Q: What does DFT (LDA) give for Ba3O2Te in P-3m1?
A: The mean electron mass is 0.43 m_e.

Task: estimate the DFT (r2SCAN) result for orthorhombic Cd$_{2}$Zn$_{3}$Se$_{4}$Te in Imm2.
Answer: mean electron mass 0.11 m_e

Q: What does LMBJ give for monoclinic Cs$_{2}$OsO$_{2}$F$_{4}$ in C2/m (remark: doubtful)?
A: The mean electron mass is 8.49 m_e.

Q: What does DFT (PBEsol) give for K2Mg2PSb in P4mm?
A: The mean electron mass is 0.20 m_e.

Task: estimate the HLE17 result for orthorhombic ScInN$_{2}$ in Pmmn.
Answer: mean electron mass 0.28 m_e

Task: estimate the MS0 result for monoclinic NaSr$_{2}$LaS$_{4}$ in P2/m.
Answer: mean electron mass 0.54 m_e

Q: What does DFT (r2SCAN) give for trigonal ZnTiN$_{2}$ in P3m1?
A: The mean electron mass is 1.69 m_e.

Q: What does HISS+SOC give for cubic LiLuPtSn in F$\bar{4}$3m (remark: doubtful)?
A: The mean electron mass is 0.93 m_e.

Q: What does DFT (PBEsol) give for tetragonal Cs$_{2}$CdZrO$_{4}$ in I$\bar{4}$?
A: The mean electron mass is 0.48 m_e.

Q: What does r²SCAN+D3(BJ) give for trigonal CsYHgBr$_{6}$ in P312?
A: The mean electron mass is 0.78 m_e.

Q: What does rVV10 give for triclinic Bi$_{2}$Cl$_{2}$I$_{3}$Br in P1?
A: The mean electron mass is 0.53 m_e.

Q: What does DFT (LDA) give for hexagonal NaBC in P$\bar{6}$m2?
A: The mean electron mass is 0.31 m_e.

Task: estimate the DFT (r2SCAN) result for tetragonal In$_{4}$AlSb$_{5}$ in I$\bar{4}$m2.
Answer: mean electron mass 0.03 m_e

Task: estimate the BEEF-vdW result for tetragonal Al$_{5}$P$_{3}$Sb$_{2}$ in I$\bar{4}$m2.
Answer: mean electron mass 0.37 m_e

Task: estimate the DFT (r2SCAN) result for monoclinic Ca$_{7}$MgSeSTe$_{6}$ in Pm.
Answer: mean electron mass 0.56 m_e

Q: What does MS1 give for cubic Ca$_{6}$SnO$_{8}$ in Fm$\bar{3}$m?
A: The mean electron mass is 0.41 m_e.

Task: estimate the rev-vdW-DF2 result for monoclinic K$_{2}$PtSeS in C2/c.
Answer: mean electron mass 0.54 m_e

Q: What does TASK give for tetragonal MgPbSeS in I4$_{1}$md?
A: The mean electron mass is 0.23 m_e.

Q: What does hybrid DFT (HSE06) give for InScB2P4 in I-42m?
A: The mean electron mass is 0.33 m_e.

Task: estimate the DFT (LDA) result for Li2RuZnC6N6 in Fm-3m.
Answer: mean electron mass 0.85 m_e

Q: What does WC give for rhombohedral RbLiTlSb in R3m?
A: The mean electron mass is 0.27 m_e.

Q: What does hybrid DFT (HSE06) give for tetragonal MgIn$_{2}$SnN$_{4}$ in I$\bar{4}$2m?
A: The mean electron mass is 0.13 m_e.

Task: estimate the PBEsol+D3(BJ) result for hexagonal Ga$_{2}$TeS in P6$_{3}$mc.
Answer: mean electron mass 0.12 m_e

Q: What does r²SCAN+D3(BJ)-ATM give for rhombohedral Ca$_{2}$CdSeO$_{6}$ in R$\bar{3}$?
A: The mean electron mass is 0.48 m_e.

Q: What does optPBE-vdW give for orthorhombic YSc$_{2}$InN$_{4}$ in Pmm2?
A: The mean electron mass is 0.28 m_e.

Task: estimate the DFT (r2SCAN) result for Li2Al2SeS3 in C2.
Answer: mean electron mass 0.42 m_e

Q: What does TASK give for rhombohedral MgZnSe$_{2}$ in R$\bar{3}$m?
A: The mean electron mass is 0.27 m_e.

Task: estimate the DFT (r2SCAN) result for monoclinic KNaHOCl in Pm.
Answer: mean electron mass 0.46 m_e

Q: What does optB88-vdW give for tetragonal AgCd$_{2}$GaSe$_{4}$ in I$\bar{4}$2m (remark: doubtful: the gap is so narrow that the bands may be inverted)?
A: The mean electron mass is 0.04 m_e.

Q: What does r²SCAN+rVV10 give for rhombohedral CsK$_{2}$Cu$_{3}$As$_{2}$ in R$\bar{3}$m?
A: The mean electron mass is 0.32 m_e.

Q: What does AM05 give for rhombohedral Pb$_{2}$CdSnSe$_{4}$ in R3m?
A: The mean electron mass is 0.12 m_e.

Q: What does DFT (r2SCAN) give for rhombohedral CdAl$_{4}$As$_{4}$Te in R3m?
A: The mean electron mass is 0.34 m_e.